First-principles data

Task: estimate the WC result for hexagonal Zr$_3$Ti$_2$Ir$_3$ (No. 193).
Answer: DOS within ~0.4 eV of E$_F$ 1.002 states/eV per atom

Q: What does WC give for orthorhombic CaCoGa$_4$ (No. 63)?
A: The DOS within ~0.4 eV of E$_F$ is 0.516 states/eV per atom.

Task: estimate the LAK result for cubic Pd$_7$Cu (No. 225) (remark: doubtful).
Answer: DOS within ~0.4 eV of E$_F$ 1.294 states/eV per atom

Q: What does r2SCAN+SOC give for a neutral Cu-on-Ir antisite in monoclinic La$_2$Ir$_2$Cu (No. 12) (30 atoms/cell)?
A: The DOS within ~0.4 eV of E$_F$ is 0.606 states/eV per atom.

Q: What does r2SCAN give for Co on the Al site (site 1 of 2) in trigonal Sc$_9$Al$_3$O$_2$ (No. 164) (Co doping level: 11.1%)?
A: The DOS within ~0.4 eV of E$_F$ is 0.752 states/eV per atom, the spin polarisation in the vicinity of the Fermi level is 4.96 %, the net magnetic moment of the simulation cell (spin only) is 3.91 Bohr magnetons and the maximum atom-resolved spin moment is 1.790 Bohr magnetons.

Q: What does MS0 give for Ni on the Si site in trigonal TiSi$_2$ (No. 153) (1/18 substitution)?
A: The DOS within ~0.4 eV of E$_F$ is 0.517 states/eV per atom.

Q: What does PBEsol give for a neutral vacancy on the W sublattice in rhombohedral ZnWF$_6$ (No. 148) (32 atoms/cell)?
A: The DOS within ~0.4 eV of E$_F$ is 0.625 states/eV per atom.

Q: What does HISS give for Ca on the Rh site in tetragonal Ti$_2$Rh (No. 139) (1/9 substitution)?
A: The DOS within ~0.4 eV of E$_F$ is 0.419 states/eV per atom.

Task: estimate the PBEsol result for a neutral vacancy on the O sublattice (site 1 of 4) in monoclinic TiRu$_3$O$_8$ (No. 10) (48 atoms/cell).
Answer: DOS within ~0.4 eV of E$_F$ 0.639 states/eV per atom

Q: What does vdW-DF-C09 give for orthorhombic AuCu$_3$ (No. 47)?
A: The DOS within ~0.4 eV of E$_F$ is 0.287 states/eV per atom.

Task: estimate the r2SCAN+D3(BJ) result for B2 IrAl (Pm-3m) (remark: doubtful).
Answer: DOS within ~0.4 eV of E$_F$ 0.270 states/eV per atom

Q: What does PBEsol give for Zn on the Ga site in rhombohedral BaMg$_2$Ag$_2$Ga$_2$ (No. 166) (1/8 substitution)?
A: The DOS within ~0.4 eV of E$_F$ is 0.526 states/eV per atom.

Q: What does r2SCAN give for a neutral vacancy on the C sublattice (site 1 of 3) in rhombohedral HfTi$_4$C$_5$ (No. 166) (40 atoms/cell)?
A: The DOS within ~0.4 eV of E$_F$ is 0.175 states/eV per atom.

Q: What does HISS give for monoclinic PdPtNi$_3$ (No. 6) (remark: doubtful: the cells may be in different spin or electronic states, so their differences needn't come from the stated change)?
A: The DOS within ~0.4 eV of E$_F$ is 0.270 states/eV per atom, the spin polarisation in the vicinity of the Fermi level is -18.82 % and the maximum atom-resolved spin moment is 1.382 Bohr magnetons.

Task: estimate the PBEsol result for Mn on the Si site in Cr3Si-type Nb$_3$Si (Mn doping level: 12.5%).
Answer: DOS within ~0.4 eV of E$_F$ 0.946 states/eV per atom

Task: estimate the PBEsol result for a neutral Hf-on-V antisite in Hf2VPtN (P4/mmm) (30-atom cell).
Answer: DOS within ~0.4 eV of E$_F$ 0.649 states/eV per atom, spin polarisation in the vicinity of the Fermi level -7.89 %, net magnetic moment of the simulation cell (spin only) 0.581 Bohr magnetons and maximum atom-resolved spin moment 0.910 Bohr magnetons

Q: What does HSE06 give for cubic ScPdNi$_4$ (No. 216)?
A: The DOS within ~0.4 eV of E$_F$ is 0.665 states/eV per atom.

Task: estimate the PBEsol result for P substituting for O (4-fold site) in La2Ni2O5 (C2/c) (1 in 20).
Answer: DOS within ~0.4 eV of E$_F$ 0.293 states/eV per atom, spin polarisation in the vicinity of the Fermi level -3.86 %, net magnetic moment of the simulation cell (spin only) 0.972 Bohr magnetons and maximum atom-resolved spin moment 0.238 Bohr magnetons

Task: estimate the N12 result for a neutral Cu-on-Rh antisite (site 2 of 5) in tetragonal Rh$_{14}$CuAl (No. 123) (32 atoms/cell).
Answer: DOS within ~0.4 eV of E$_F$ 1.375 states/eV per atom

Task: estimate the r2SCAN result for triclinic NiCu$_6$ (No. 2).
Answer: DOS within ~0.4 eV of E$_F$ 0.453 states/eV per atom

Q: What does r2SCAN+rVV10 give for a substitutional gold impurity at the iridium site (Au(Ir)) (site 2 of 2) in TiCrIr6 (#187) (1 out of 18)?
A: The DOS within ~0.4 eV of E$_F$ is 0.577 states/eV per atom.

Q: What does r2SCAN+SOC give for a neutral Al-on-Pt antisite (next to 6 Al and 2 Cu) in tetragonal Pt$_2$CuAl$_3$ (No. 115) (24 atoms/cell)?
A: The DOS within ~0.4 eV of E$_F$ is 0.382 states/eV per atom.

Q: What does vdW-DF-cx give for the (100) surface plane of perovskite NaOsO$_3$ (film 10.7 angstroms in thickness)?
A: The DOS within ~0.4 eV of E$_F$ is 0.421 states/eV per atom.

Task: estimate the r2SCAN result for Br on the As site (6-fold site) in monoclinic WAs$_2$ (No. 12) (Br doping level: 4.17%).
Answer: DOS within ~0.4 eV of E$_F$ 0.430 states/eV per atom